Calculated properties

## SrBa3Ge2O6 in P-3m1, (10-10) biaxial strain, ε∥ = +2%, ε⊥ = 0
DFT (PBEsol) results
calculated minimum direct band gap: 2.263 eV

## SnAg2Mg in P4/mmm
PET-OMAD-S (machine-learned potential) results
lowest optical-branch frequency at the BZ center (negative for an imaginary mode): 67.22 cm^-1

## Hg3Pb4S6Se in R3m
DFT (PBEsol) results
E_f: -0.23 eV atom⁻¹

## TeSe in Fm-3m
hybrid DFT (HSE06) results
remark: doubtful: it includes the strain energy of another functional's geometry
structural energy difference relative to the P1 form: 176.3 meV per atom

## TiNi4Si3 in Cmm2
DFT (PBEsol) results
E_f: -0.50 eV atom⁻¹

## AuCa2O2Cl in R-3m
DFT (PBEsol) results
bulk modulus: 65 GPa

## In3PdIrHf3 in P-6
MS-B86bl results
remark: doubtful: it includes the strain energy of another functional's geometry
E_f: -0.60 eV atom⁻¹

## ZnNiRhMn in Pmmm
DFT (PBEsol) results
net magnetic moment μ: 1.04 μB per atom